the aqueous cleavage of the Si-Cl bond of Si(OSiH3)(OH)2-Cl (a cluster model of SiO2 with leftover Cl) by F⁻, 3 further explicit waters, etchant at 1 mol/L, associative path by ωB97M-V/SMD//B3LYP-D4 (remark: this method missed its lab check) => gas-phase ΔE_el part of the activation Gibbs energy at 25 °C -123.1 kJ/mol, solvation part of ΔG_act (continuum model, T = 25 °C) 72.0 kJ/mol, ZPE part of the Gibbs barrier (25 °C) 13.7 kJ/mol, thermal enthalpy contribution to the Gibbs free energy of activation at 25 °C -5.2 kJ/mol, activation entropy term −TΔS‡ at 25 °C 66.1 kJ/mol